Simulation summary

- the reaction MoHCp(CO)3(g) + 1/4 CH3CH2OH(g) → Mo(s) + 13/8 CH2CHCCH(g) + 1/4 CH3CHO(g) + 3/2 CO2(g): ωB97M-V with measured sublimation enthalpies (remark: this method missed its lab check) reaction enthalpy at 298 K 2.14 eV
- reaction MoF6(g) + 7 SiHCl3(g) → MoSi2(s) + 7/2 SiCl4(g) + 3/2 SiF4(g) + 7 HCl(g): CCSD(T) with measured sublimation enthalpies and rev-vdW-DF2's formation energy of the solid reaction enthalpy at 298 K -5.51 eV
- reaction Ir(CH2CHCHCH2)Cp(g) + 81/8 O2(g) → Ir(s) + 9 CO2(g) + 13/4 H2(g) + 9/4 H2O(g): ωB97M-V with measured sublimation enthalpies (remark: this method missed its lab check) reaction enthalpy at 298 K -44.05 eV
- reaction Ru(EtCp)2(g) + 1/2 [AlCl3]2(g) + 13/2 H2(g) → RuAl(s) + 7 C2H4(g) + 3 HCl(g): ωB97M-V with measured sublimation enthalpies and rev-vdW-DF2's formation energy of the solid (remark: this method missed its lab check) reaction enthalpy at 298 K 4.96 eV
- reaction 2 Ni(PF3)4(g) + SiHCl3(g) + H2(g) → Ni2Si(s) + 8 PF3(g) + 3 HCl(g): ωB97M(2) with measured sublimation enthalpies and rev-vdW-DF2's formation energy of the solid (remark: the same calculation in ωB97M-V missed its lab check) reaction enthalpy at 298 K 8.05 eV
- the reaction RuCl2(CO)3(g) + H2(g) → Ru(s) + 3 CO(g) + 2 HCl(g): CCSD(T) with measured sublimation enthalpies reaction enthalpy at 298 K 0.92 eV
- the reaction 2 Ru(EtCp)2(g) + 3 SiH2Cl2(g) → Ru2Si3(s) + 4 cyclo[C(CHCH3)CHCHCHCH](g) + 2 H2(g) + 6 HCl(g): CCSD(T) with measured sublimation enthalpies and rev-vdW-DF2's formation energy of the solid reaction enthalpy at 298 K 6.40 eV
- reaction Ru(Me-amd)2(CO)2(g) + 6 AlH3(N(CH3)3)(g) → RuAl6(s) + 6 N(CH3)3(g) + 2 CH3CHNCH3(g) + CH3NCH2(g) + 2 CO(g) + 7 H2(g) + NH3(g), Me-amd: N,N'-dimethylacetamidinate: ωB97M-V with measured sublimation enthalpies and rev-vdW-DF2's formation energy of the solid (remark: this method missed its lab check) reaction enthalpy at 298 K -0.14 eV
- NbSi₂(s) formation via NbF₅(g) + 13/2 SiH₂I₂(g) → NbSi₂(s) + 5/4 SiF₄(g) + 13/4 SiI₄(g) + 13/2 H₂(g): ωB97M-V with measured sublimation enthalpies and rev-vdW-DF2's formation energy of the solid (remark: this method missed its lab check) reaction enthalpy at 298 K -4.66 eV
- the reaction Pt(CH3)3Cp(g) + SiH2I2(g) → PtSi(s) + CpH(g) + 3/2 C2H4(g) + H2(g) + 2 HI(g): CCSD(T) with measured sublimation enthalpies and rev-vdW-DF2's formation energy of the solid reaction enthalpy at 298 K -0.48 eV
- the reaction Ni(iPr-amd)2(g) + 4 SiH2I2(g) → NiSi2(s) + 2 CH3CH(CH3)NC(CH3)NC(CH3)CH3(g) + 2 SiI4(g) + 5 H2(g), iPr-amd: N,N'-diisopropylacetamidinate: ωB97M-V with measured sublimation enthalpies and rev-vdW-DF2's formation energy of the solid (remark: this method missed its lab check) reaction enthalpy at 298 K -0.64 eV
- reaction Co(acac)3(g) + 2 SiHCl3(g) + 13/2 H2(g) → CoSi2(s) + 2 CH2CO(g) + 5 C2H4(g) + CO(g) + 6 HCl(g) + 3 H2O(g), acac: acetylacetonate: ωB97M(2) with measured sublimation enthalpies and rev-vdW-DF2's formation energy of the solid (remark: the same calculation in ωB97M-V missed its lab check) reaction enthalpy at 298 K 8.84 eV
- reaction IrCp(CO)2(g) + 3/2 Al(CH3)2Cl(g) → IrAl(s) + 1/2 AlCl3(g) + CpH(g) + 3/2 C2H2(g) + 2 CO(g) + 5/2 H2(g): ωB97M-V with measured sublimation enthalpies and rev-vdW-DF2's formation energy of the solid (remark: this method missed its lab check) reaction enthalpy at 298 K 3.65 eV
- reaction 13 Al(CH3CH(CH2)CH3)3(g) + 9/2 [Cu(Me-amd)]2(g) → Cu9Al4(s) + 9 Al(CH3CH(CH2)CH3)2(Me-amd)(g) + 21 CH3C(CH2)CH3(g) + 21/2 H2(g), Me-amd: N,N'-dimethylacetamidinate: ωB97M-V with measured sublimation enthalpies and rev-vdW-DF2's formation energy of the solid (remark: this method missed its lab check) reaction enthalpy at 298 K -6.81 eV
- reaction TiCpCl3(g) + 4 SiH2I2(g) → TiSi2(s) + CpH(g) + 3/2 SiCl2(g) + 1/2 SiI2(g) + 7 HI(g): ωB97M(2) with measured sublimation enthalpies and rev-vdW-DF2's formation energy of the solid (remark: the same calculation in ωB97M-V missed its lab check) reaction enthalpy at 298 K 7.67 eV
- reaction 5 Nb(CH3)3Cl2(g) + 3 SiCl4(g) + 37/2 H2(g) → Nb5Si3(s) + 15 CH4(g) + 22 HCl(g): ωB97M(2) with measured sublimation enthalpies and rev-vdW-DF2's formation energy of the solid (remark: the same calculation in ωB97M-V missed its lab check) reaction enthalpy at 298 K -5.40 eV